First-principles data

- Sr2CaPbO (P4/mmm): MACE-MPA-0 (machine-learned potential) GH 34.61 GPa, Young's modulus (Voigt–Reuss–Hill average) 83.21 GPa, highest zone-center phonon frequency of the computed cell 232.9 cm^-1, Poisson's ratio νH in the Hill approximation 0.202, longitudinal acoustic velocity (polycrystalline average) 4.110 km s⁻¹, transverse elastic wave velocity in the polycrystal 2.511 km s⁻¹
- tetragonal V₂HfH₄ (I4₁/a): optB86b-vdW ΔEf -0.3 eV per atom
- TiTaSi2 (P-6m2), Al substituting for Si, 1 in 18: PET-OMAD-S (machine-learned potential) ΔE_sub 0.5 eV
- rhombohedral InAlN₂(11-20) surface (R3m), 6.6 Å thick film: PBEsol surface energy 1.6 J m⁻²
- TiCrN2 (P4/mmm), Mo substituting for Cr, 12.5% Mo: PBEsol density of electronic states g(E) within roughly 0.4 eV on either side of the Fermi level 0.467 states/eV per atom, spin polarization near the Fermi level 14.60 %, net μ_spin per cell 15.96 Bohr magnetons, maximum local spin moment 2.298 Bohr magnetons
- 2H-CuInO2 (P63/mmc), (11-20) surface, 8.4 Å film: LDA+U (remark: doubtful: it includes the strain energy of another functional's geometry) surface energy 1.3 J m⁻²
- Li2LuIn (Fm-3m): PBEsol theoretical electronic band gap 0.0 eV
- CdCl2-type CoCl₂ (R-3m), freestanding sheet, 2L: WC ionization potential 6.2 eV
- rhombohedral Ti₄CN₃ (R-3m), oxygen dopant on a nitrogen site (site 2 of 2), 16.7% O-doped: PBEsol density of electronic states g(E) within roughly 0.4 eV on either side of the Fermi level 0.431 states/eV per atom
- tetragonal RuCoAl₂ (P4/mmm): revPBE (remark: doubtful) density of electronic states g(E) within roughly 0.4 eV on either side of the Fermi level 0.568 states/eV per atom
- tetragonal Ru₂BaP₂ (I4/mmm), neutral ruthenium monovacancy, 25-site supercell, all Δμ = 0 relative to the elemental phases: PBEsol ΔEf 2.3 eV
- tetragonal PdRh(110) surface (P4/mmm), 11.5 Å thick film: PBE density of electronic states g(E) within roughly 0.2 eV on either side of the Fermi level 1.873 states/eV per atom
- rock-salt ScN(001) surface, 4.5 Å thick film: r2SCAN ionization potential 3.5 eV
- rhombohedral AlSc₃ZnMgO₈ (R3m): SevenNet-l3i5 (machine-learned potential) ΔEf -3.0 eV per atom
- trigonal AlGa₃In₂N₆ (P3m1), carbon dopant on a nitrogen site (site 6 of 6), 1 out of 24: MACE-MPA-0 (machine-learned potential) ΔE_sub 2.5 eV
- trigonal TiO₂(10-11) surface (P3₂21), 7.8 Å thick film: HSE06 theoretical minimum direct band gap 5.207 eV; vs measured: bulk TiO2 (anatase, I41/amd): smallest direct gap = 3.5 eV
- hexagonal Mo₃VN₄ (P6₃/mmc): MACE-MPA-0 (machine-learned potential) GH 172.8 GPa, Young's modulus (Voigt–Reuss–Hill average) 449.9 GPa, elastic stiffness c11 574.6 GPa, elastic stiffness c12 250.6 GPa, elastic stiffness c13 264.3 GPa, elastic stiffness c33 711.8 GPa
- Ge3Si (P63mc), (10-10) surface, 10.3 Å film, hydrogen-capped: HSE06 electron affinity (EA) 3.3 eV
- trigonal SnGeSi (P3m1), neutral germanium monovacancy (next to 4 Si), 24-atom simulation cell: r2SCAN+D3(BJ) density of electronic states g(E) within roughly 0.4 eV on either side of the Fermi level 0.178 states/eV per atom
- Li4Cl3Br (R-3m): PBEsol harmonic average of the effective mass of holes over crystal directions 0.840 m_e, GH 23.85 GPa, Young's modulus (Voigt–Reuss–Hill average) 57.56 GPa, elastic stiffness c11 64.28 GPa, elastic stiffness c12 16.70 GPa
- ZrTiTe4 (P2/m), sheet, 1 layer: PBE+D3(BJ) WF 4.8 eV
- rhombohedral Zn₂CdMgO₄ (R3m): PBE+D3 theoretical largest energy gap near the Fermi level 0.543 eV, theoretical HOMO-LUMO gap 0.543 eV
- orthorhombic NbTiZrN₃(010) surface (Imm2), 8.9 Å thick film: PBE WF 2.6 eV
- BaTiO3 (Amm2), Nb substituting for Ti, under +0.5% of biaxial strain in the (001) plane, 1 in 6: PBE unit cell dimension a 4.002 Å, lattice parameter b 5.837 Å, c 5.761 Å, ⟨d⟩ from the doped site to its 4 NNs 2.003 Å, relative change in mean atomic volume -1.448 %
- Al₂O₃, (0001)-oriented film, ca. 9 Å thick, outermost aluminum exchanged for indium: r2SCAN electron affinity (EA) 2.1 eV
- γ-PbCsBr₃: PBE unit cell dimension a 10.10 Å, lattice parameter b 4.651 Å, c 17.15 Å, ρ_calc 4.783 g cm⁻³, average nearest-neighbor distance 3.149 Å, mean separation ⟨d⟩ between cesium and its 9 closest neighbors 3.847 Å; vs measured: a = 5.874 Å (perovskite, on the paper's own axes), density = 4.87 g/cm³ (orthorhombic, 300 K)
- tetragonal TaScGe₂Te₂ (P4mm), silicon dopant on a germanium site, 1 out of 8: PBEsol unit cell dimension a 3.796 Å, c 8.369 Å, ⟨d⟩ from the doped site to its 8 NNs 2.723 Å, relative change in mean atomic volume -0.545 %
- cubic RbK₃H₄ (Pm-3m): B3LYP theoretical electronic band gap 4.7 eV
- tetragonal Al₃Sb₂P(100) surface (I-4m2), 4.2 Å thick film: PBE surface energy 0.5 J m⁻²
- Ca3GaAl2Sb (Imm2): r2SCAN+D3(BJ)-ATM density of electronic states g(E) within roughly 0.2 eV on either side of the Fermi level 0.305 states/eV per atom
- SnSi3C4 (Cm): PET-MAD-S 1.6 (machine-learned potential) atomic volume 12 A^3/atom
- orthorhombic MoCrW₂O₁₂ (Pmm2): WC (remark: doubtful: the cell and its end members may not have kept one structure) mixing enthalpy with respect to Amm2 WMoO₆ and Amm2 WCrO₆ 20.51 meV/atom